crystal & space group & case & functional & remark & result \\
\hline
GeBiGa$_3$Te$_7$ & P3m1 & - & DFT-LDA & - & electronic DOS in a window of about ±0.4 eV centered on the Fermi energy 0.368 states/eV per atom \\
GaW$_4$Te$_8$ & F$\bar{4}$3m & - & DFT (PBE) & doubtful: the average over energy may be far from the value at the Fermi level itself, and can even change the other way & electronic DOS in a window of about ±0.4 eV centered on the Fermi energy 0.400 states/eV per atom \\
In2AsSb & P4mm & started as P4mm & PBEsol+D3(BJ) & doubtful & electronic DOS in a window of about ±0.4 eV centered on the Fermi energy 0.368 states/eV per atom \\
Ta$_5$P$_6$ & P6$_3$/mcm & +1% uniaxial strain along [11-20] & DFT (PBE) & - & electronic DOS in a window of about ±0.4 eV centered on the Fermi energy 0.419 states/eV per atom; total energy per atom referenced to zero strain 0.905 meV/atom; uniaxial normal stress (compression negative) 1.845 GPa \\
ZrTaCu2 & P4mm & at 2 GPa & DFT (PBEsol) & - & electronic DOS in a window of about ±0.4 eV centered on the Fermi energy 0.874 states/eV per atom \\
PbSiCSn & P3m1 & - & WC & - & electronic DOS in a window of about ±0.4 eV centered on the Fermi energy 0.332 states/eV per atom \\
Mn3Co6Ga2Sn & P-3m1 & -2.4% uniaxial strain along [0001] & DFT (PBEsol) & - & electronic DOS in a window of about ±0.4 eV centered on the Fermi energy 0.540 states/eV per atom; maximum spin magnetic moment on a single atom 2.836 μ_B; total energy per atom referenced to zero strain 7.718 meV/atom; uniaxial normal stress (compression negative) -9.153 GPa \\
Ti6CN5 & C2/m & +3% biaxial strain in the (001) plane & WC & - & electronic DOS in a window of about ±0.4 eV centered on the Fermi energy 0.416 states/eV per atom \\
ZnCu$_2$Zr$_3$ & Fd$\bar{3}$m & - & DFT (PBE) & - & electronic DOS in a window of about ±0.4 eV centered on the Fermi energy 1.005 states/eV per atom \\
Nb$_5$Hf$_3$N$_8$ & Fmm2 & - & DFT-LDA & doubtful: the average over energy may be far from the value at the Fermi level itself, and can even change the other way & electronic DOS in a window of about ±0.4 eV centered on the Fermi energy 0.333 states/eV per atom \\
Mo$_3$NbSe$_8$ & Pmm2 & -2.25% biaxial strain in the (001) plane, other dimensions held & r²SCAN+D3(BJ) & doubtful & electronic DOS in a window of about ±0.4 eV centered on the Fermi energy 0.259 states/eV per atom \\
Hf2NbN3 & Cmmm & - & DFT-LDA & doubtful & electronic DOS in a window of about ±0.4 eV centered on the Fermi energy 0.368 states/eV per atom \\
MoP & P6$_3$/mmc & - & revTPSS & - & electronic DOS in a window of about ±0.4 eV centered on the Fermi energy 0.435 states/eV per atom \\
Sn7Si5 & P3m1 & -3% biaxial strain in the (0001) plane, other dimensions held & revPBE & - & electronic DOS in a window of about ±0.4 eV centered on the Fermi energy 0.145 states/eV per atom \\
Ti$_2$Zr$_3$HfN$_6$ & Amm2 & +1.5% biaxial strain in the (001) plane & DFT (PBE) & - & electronic DOS in a window of about ±0.4 eV centered on the Fermi energy 0.390 states/eV per atom; total energy per atom referenced to zero strain 8.647 meV/atom; mean in-plane stress (negative in compression) 8.225 GPa \\
Al$_8$Mn$_4$Zr & I4/mmm & at 8 GPa & DFT (PBEsol) & - & electronic DOS in a window of about ±0.4 eV centered on the Fermi energy 0.606 states/eV per atom \\
filled skutterudite Ru$_4$LaSb$_{12}$ & - & - & DFT (PBEsol) & doubtful & electronic DOS in a window of about ±0.4 eV centered on the Fermi energy 0.298 states/eV per atom \\
La-123 (Cu$_3$LaBa$_2$O$_7$) & - & -1.5% biaxial strain in the (001) plane & r2SCAN meta-GGA & doubtful & electronic DOS in a window of about ±0.4 eV centered on the Fermi energy 0.264 states/eV per atom; total energy per atom referenced to zero strain 6.007 meV/atom \\
ordered NiP$_{0.5}$As$_{0.5}$ & Amm2 & -1.5% biaxial strain in the (001) plane & DFT (PBE) & - & electronic DOS in a window of about ±0.4 eV centered on the Fermi energy 0.535 states/eV per atom \\
In$_8$RhLa$_2$ & P4/mmm & - & r²SCAN+rVV10 & - & electronic DOS in a window of about ±0.4 eV centered on the Fermi energy 0.395 states/eV per atom \\
NiSb$_3$ & Im$\bar{3}$ & - & DFT (PBE) & - & electronic DOS in a window of about ±0.4 eV centered on the Fermi energy 0.510 states/eV per atom \\
VPb$_3$N$_3$ & Cmcm & - & DFT (PBEsol) & - & electronic DOS in a window of about ±0.4 eV centered on the Fermi energy 0.340 states/eV per atom \\
CrS$_2$ & Fd$\bar{3}$m & started as Fd-3m & rev-vdW-DF2 & - & electronic DOS in a window of about ±0.4 eV centered on the Fermi energy 0.690 states/eV per atom; spin polarization near E$_F$ 79.14 %; maximum spin magnetic moment on a single atom 2.266 μ_B; energy relative to the 1T phase 28.07 meV/atom \\
MnFeIn4O8 & F-43m & -1% biaxial strain in the (001) plane & PW91 & not the ground state; doubtful & electronic DOS in a window of about ±0.4 eV centered on the Fermi energy 0.225 states/eV per atom; spin polarization near E$_F$ -90.27 % \\